C [Fd-3m], Mg on C's site next to Sn on C's site | HSE06 | E(1+/2+) - E_VBM 0.05 eV | E_CBM - E(1+/2+) 5.25 eV | E(0/1+) - E_VBM 0.78 eV | E_CBM - E(0/1+) 4.52 eV | E(1-/0) - E_VBM 4.77 eV | E_CBM - E(1-/0) 0.53 eV
(0001) NaDySe2 surface [R-3m, No. 166], top layer a half-occupied layer of Na, then Se | r²SCAN+rVV10 | shift of the outer Na atoms toward the vacuum, relative to the slab midplane -0.43 Å
(010) ScPS4 surface [P-1, No. 2], top layer S, then S and P | r²SCAN+rVV10 | isotropic part of the surface stress tensor (positive for tension) 0.1 N/m
(120) YBO2Te surface [Cmc21, No. 36], top layer Te (out of YTe), then O, B, Y (out of YTe) and O | r2SCAN | isotropic part of the surface stress tensor (positive for tension) 0.4 N/m
(0001) HgCdTeS surface [R3m, No. 160], top layer Te, then Hg | r²SCAN+rVV10 | work function Φ 5.75 eV
Si, complex formed by substitutional Ge and substitutional Pt | r2SCAN | pair binding energy for Ge_Si (q = 0) + Pt_Si (q = +2) → (Ge_Si–Pt_Si) (q = +2) (positive means attraction) -0.05 eV | pair binding energy for Ge_Si (q = 0) + Pt_Si (q = +1) → (Ge_Si–Pt_Si) (q = +1) (positive means attraction) -0.09 eV | pair binding energy for Ge_Si (q = 0) + Pt_Si (q = 0) → (Ge_Si–Pt_Si) (q = 0) (positive means attraction) -0.09 eV | pair binding energy for Ge_Si (q = 0) + Pt_Si (q = -1) → (Ge_Si–Pt_Si) (q = -1) (positive means attraction) -0.16 eV
AlN, complex formed by an O-for-N substitution and a Zr-for-Al substitution | r2SCAN | E(1+/2+) - E_VBM 3.09 eV | E(0/1+) - E_VBM 3.78 eV | E(1-/0) - E_VBM 4.21 eV | E(2-/1-) - E_VBM 4.82 eV
(001) HoPdAs surface [Pnma, No. 62], top layer Pd, then As | r2SCAN | shift of the outer Pd atoms toward the vacuum, relative to the slab midplane -0.27 Å
Co2B [I4/mcm], (101) surface, ending in Co over B | r2SCAN | sphere-integrated magnetic moment of the topmost cobalt atoms 1.66 Bohr magnetons
C10H10N2S6Zn [C2/c, No. 15], O-for-N substitution, assuming phase equilibrium with the bulk decomposition products | r²SCAN+rVV10 with HSE06 band edges | E_f(q = +1, EF = E_VBM) 0.78 eV | E_f(q = 0, EF = E_VBM) 1.93 eV | E_f(q = -1, EF = E_VBM) 4.35 eV
(100) Ni3PtSi4 surface [Pm, No. 6], top layer Si, then NiPt, Si and Si | r2SCAN | work function Φ 5.00 eV
α-Al2O3 [R-3c], C on Al's site next to a vacancy of Al | HSE06 (remark: C_Al–v_Al(-4) may not be converged) | net spin magnetic moment ms at defect charge -4 0 Bohr magnetons
(111) Bi3PdO7 surface [C2221, No. 20], top layer O, then Pd | r2SCAN | work function Φ 4.94 eV
(101) Zr3Sb surface [I-4, No. 82], top layer ZrSb, then Zr | r2SCAN | work function Φ 3.85 eV
(110) Rb2PuO2Cl4 surface [C2/m, No. 12], top layer Cl, then Rb | r²SCAN+rVV10 | isotropic part of the surface stress tensor (positive for tension) 0.1 N/m
BiAlS2 [C2/c], (20-1) surface, ending in half a plane of Bi over S | r2SCAN | surface energy 0.42 J m-2